FePdSbO6 (P-31c) by r²SCAN+U → highest phonon frequency 695 cm-1, mean phonon frequency 398 cm-1, Debye temperature of the mean phonon frequency 763 K, widest phonon gap 79 cm-1, zero point energy 74.0 meV/atom, isochoric specific heat at 298 K 0.429 J/(g K)
SrCaFe2As2F2 (P4mm) by r²SCAN and PBEsol+U → electronic permittivity 15.5, ionic permittivity 6.44, refractive index 3.94, birefringence 2.303, reflectance below the gap 0.354, electronic polarisability 27.5 Å³ per formula unit
Rb2PaF7 (C2/c) by r2SCAN → formation energy -3.77 eV/atom
HfZrTiPd4As4 (Pm) by r²SCAN+SOC (remark: The undoped crystal's own electrons and holes change the coefficient by 10 μV/K or more up to 10²⁰ per cm³ at 300 K, up to 10²¹ at 600 K and up to 10²¹ at 900 K, and the second set's often at heavier doping and lower temperature too. Those values hang on the overlap, and on giving electrons and holes the same relaxation time. r2SCAN can close a real gap. HSE06 gives these bands no gap) → undoped Seebeck coefficient (300 K) 5 μV/K, undoped Seebeck coefficient (600 K) 14 μV/K, undoped Seebeck coefficient (900 K) 24 μV/K
AgBiSnS3 (P2_1/m) by r²SCAN+SOC (remark: The undoped crystal's own electrons and holes change the coefficient by 10 μV/K or more up to 10¹⁸ per cm³ at 900 K, and the second set's often at heavier doping and lower temperature too. Those values hang on the gap, and on giving electrons and holes the same relaxation time. r2SCAN usually makes a gap too narrow. HSE06 gives these bands a gap of 1.23 eV) → undoped conductivity over relaxation time (best conducting, 600 K) 0.0016 ×10¹⁸ per Ω m s, undoped conductivity over relaxation time (best conducting, 900 K) 0.057 ×10¹⁸ per Ω m s, undoped conductivity over relaxation time (second, 600 K) 0.0013 ×10¹⁸ per Ω m s, undoped conductivity over relaxation time (second, 900 K) 0.047 ×10¹⁸ per Ω m s, undoped conductivity over relaxation time (third, 600 K) 0.00045 ×10¹⁸ per Ω m s, undoped conductivity over relaxation time (third, 900 K) 0.018 ×10¹⁸ per Ω m s
La2Pd2O5 (P42/m), electrons by r²SCAN+SOC → Seebeck coefficient at 600 K (doping 1e+18 per cm³) -644 μV/K, Seebeck coefficient at 600 K (doping 1e+19 per cm³) -446 μV/K, Seebeck coefficient at 600 K (doping 1e+20 per cm³) -255 μV/K, Seebeck coefficient at 600 K (doping 1e+21 per cm³) -105 μV/K
CaGeS2 (Pmc2_1) by r2SCAN → strongest Raman line 143 cm-1, strongest Raman line percent of area 61, strongest Raman line efficiency 63000 ×10⁻⁹ per cm per sr, total Raman efficiency 100000 ×10⁻⁹ per cm per sr, mean electronic permittivity 9.62
Sr2As (I4/mmm) by r²SCAN+rVV10 → highest mode slope 5.2 cm-1/GPa, highest mode Gruneisen parameter 1.10, least Gruneisen parameter of modes from 50 cm-1 0.3, bulk modulus 33 GPa
Ag2P3O9 (P6_3/mcm) by r2SCAN → site moments (Ag) 0.29 μB
antifluorite Mg2Pb by r²SCAN+SOC (remark: The undoped crystal's own electrons and holes change the coefficient by 10 μV/K or more up to 10²⁰ per cm³ at 300 K, up to 10²⁰ at 600 K and up to 10²⁰ at 900 K, and the second set's often at heavier doping and lower temperature too. Those values, of which some even have their sign reversed, hang on the overlap, and on giving electrons and holes the same relaxation time. r2SCAN can close a real gap. HSE06 gives these bands no gap) → undoped Seebeck coefficient with scattering by density of states (300 K) 34 μV/K, undoped Seebeck coefficient with scattering by density of states (600 K) 31 μV/K, undoped Seebeck coefficient with scattering by density of states (900 K) 21 μV/K
Ca6Te5 (C2/m) by r²SCAN+rVV10 → rms displacement at 298 K (Ca, a) 0.120 Å, rms displacement at 298 K (Ca, b) 0.119 Å, rms displacement at 298 K (Ca, c) 0.121 Å, rms displacement at 298 K (Te, a) 0.105 Å, rms displacement at 298 K (Te, b) 0.105 Å, rms displacement at 298 K (Te, c) 0.106 Å
olivine-type Mg2SiSe4 by r2SCAN → Frohlich coupling (hole) 1.5, Frohlich coupling (electron) 1.1
NaNbO2F2 (P2_1/c) by r2SCAN → strongest infrared line 641 cm-1, strongest infrared line's intensity 1737 km/mol, total infrared intensity 5754 km/mol, highest polar longitudinal frequency 933 cm-1
CuInW2O8 (C2/c), temperature: 600 K by r2SCAN → lattice thermal conductivity (a) 1.7 W/(m K), lattice thermal conductivity (b) 1.3 W/(m K), lattice thermal conductivity (c) 2.6 W/(m K)
ZnSnP2 (P-4m2) by r2SCAN (remark: signs depend on the cell's orientation) → piezoelectric strain coefficient (d15) 0.4 pC/N, piezoelectric strain coefficient (d31) -0.1 pC/N
Li2O (Pnma), mobile electrons by r²SCAN+SOC → Seebeck coefficient at 300 K (doping 1e+18 per cm³) -465 μV/K, Seebeck coefficient at 300 K (doping 1e+19 per cm³) -271 μV/K, Seebeck coefficient at 300 K (doping 1e+20 per cm³) -104 μV/K, Seebeck coefficient at 300 K (doping 1e+21 per cm³) -26 μV/K